First-principles data

compound, symmetry, system, method, remark, formation energy [eV]
CdO4U, Cmmm, "neutral O vacancy (3-fold site), 24-atom supercell, referenced to the pure elements", HSE, doubtful: it includes the strain energy of another functional's geometry, 3.46